Simulation summary

At the DFT (PBEsol) level, Al4CoCu2 (P4/mmm, No. 123) shows a single-crystal elastic constant C33 of 205.9 GPa, a single-crystal elastic constant C44 of 89.95 GPa, a polycrystalline Poisson's ratio ν (Hill average) of 0.276, a longitudinal sound velocity v_l (polycrystalline) of 6.591 km s⁻¹, a polycrystalline transverse sound velocity of 3.664 km s⁻¹ and a Debye temperature from elastic wave velocities of 509.8 K.
According to HSE06 hybrid DFT, C2TaTi3Tl2 (P3m1, No. 156) has a single-crystal elastic constant C33 of 270.7 GPa, a single-crystal elastic constant C44 of 94.09 GPa, a polycrystalline Poisson's ratio ν (Hill average) of 0.223, a longitudinal sound velocity v_l (polycrystalline) of 5.354 km s⁻¹, a polycrystalline transverse sound velocity of 3.197 km s⁻¹ and a Debye temperature from elastic wave velocities of 425.7 K.